the reaction Ru(chd)(CO)3(g) + 6 Al(C2H5)3(g) → RuAl6(s) + C6H6(g) + 9 C2H4(g) + 9 C2H6(g) + 3 CO(g) + H2(g), chd: 1,3-cyclohexadiene by ωB97M-V with measured sublimation enthalpies and rev-vdW-DF2's formation energy of the solid (remark: this method missed its lab check) => reaction enthalpy at 298 K 0.72 eV
Ir(111) surface with a 1/4 ML (2×2) oxygen overlayer in fcc hollow sites, C atom (bonded to 3 C and Ir) of intact adsorbed (1,3-cyclohexadiene)(methylcyclopentadienyl)iridium, surface coverage 0.98 nm⁻² by r2SCAN on r2SCAN+rVV10 geometries => Bader charge of C (ground state) -0.03 e, Bader charge of C (with the core hole, counting its charge) -1.20 e, adsorbate's gain of Bader electrons with the core hole (which overstates the charge transfer) 0.62
(CH3)2NH adsorbed on the clean Ti(0001) surface, molecular adsorption, coverage 0.84 nm⁻² by rev-vdW-DF2 (remark: the program warned about an electronic state) => shortest bond from adsorbate N to surface Ti 2.23 Å
aqueous cleavage of the Hf-O bond of Hf(OH)3-OTi(OH)3 (a cluster model of doped or mixed HfO2) by HF, with 3 extra explicit water molecules and 1 M etchant, route where the new group first attaches to the metal by ωB97M-V/SMD//B3LYP-D4 (remark: this method missed its lab check; the metal has fewer neighbors than in many solids, so may react far more easily than its film; the metal may hold too few waters; ωB97M-V's barriers on metals are below measured ones; forms with a further bridge, which can be much lower, were left out) => gas-phase electronic part of the Gibbs energy barrier at 25 °C 49.8 kJ/mol, continuum solvation part of the Gibbs energy barrier at 25 °C 22.4 kJ/mol, zero-point part of the Gibbs energy barrier at 25 °C -3.9 kJ/mol, thermal enthalpy part of the Gibbs energy barrier at 25 °C -2.9 kJ/mol, entropic (-TΔS) part of the Gibbs energy barrier at 25 °C 4.6 kJ/mol
dipolar dissociation (DD) channel e⁻ + RhCl(CO) → Cl⁻ + [Rh(CO)]⁺ + e⁻ (gas phase) by ωB97M-V//ωB97X-D3(BJ) (remark: not checked against measurements; a ground state's spin is unsure) => thermochemical threshold energy at 0 K 7.38 eV
gaseous BHBr2⁻, doublet, anion of: dibromoborane by ωB97X-D3(BJ) => B-H distance 1.200 Å, B-Br distance (center to ligand) 2.027 Å, Br-B-Br angle 112 degrees, Br-B-H angle 112 degrees
free pair of neutral nickel and tungsten atoms, lowest state found, E(AB) − E(A) − E(B) by scalar-relativistic Hartree-Fock (remark: not checked against measurements; lacks spin-orbit coupling, which matters here) => interaction energy (1 Å apart) 140.2 eV, interaction energy (1.1 Å apart) 86.10 eV, interaction energy (1.2 Å apart) 54.13 eV, interaction energy (1.3 Å apart) 35.21 eV, interaction energy (1.4 Å apart) 24.00 eV, interaction energy (1.5 Å apart) 17.20 eV
complex of added chlorine and a trivalent silicon center (back-bonded to three C) near the interface in SiO2-covered polar-face 4H-SiC, depth 0.8 Å in the 4H-SiC, SiO2 on Si-face (0001), interface 1 by HSE06 (remark: one site in one model; shallow levels aren't counted; a lower structure may be missing) => stable charge across the gap of 4H-SiC 0.00 e
β polymorph of Ga2O3 (C2/m) with 9.5×10²⁰ hafnium atoms per cm³ in place of 2.5% of its gallium atoms, r2SCAN cell dimensions of the dopant-free crystal, periodic neutral dopants on 6-coordinate sites with O ligands, spin-orbit effects excluded by TASK on r2SCAN geometries (remark: the same calculation in HSE06 missed its lab check) => theoretical change in the band gap on doping (between the host-like band edges) 0.044 eV
the reaction Al(CH3CH(CH2)CH3)I* → AlI* + CH3CH(CH2)CH3* on Al-terminated γ-TiAl(110) by rev-vdW-DF2 (remark: this method puts whole depositions too far uphill) => reaction energy (each species adsorbed separately) 0.36 eV
molybdenum [Im-3m], randomly distributed substitutional Si on Mo sites, 12.0 defects per 100 lattice sites by PBEsol => shortest distance from Si to the nearest Si 2.67 Å, shortest distance from Si to the nearest Mo 2.59 Å, shortest distance from Mo to the nearest Mo 2.58 Å
NH3 adsorption on fluorinated rutile-phase SnO2(110) (4.7 F_t and 4.7 F_br per nm²), molecular adsorption, coverage 0.78 nm⁻² by RPA@PBEsol//r2SCAN+rVV10 (remark: not checked against measurements; depends on the slab's thickness) => adsorption energy (negative if bound) -1.10 eV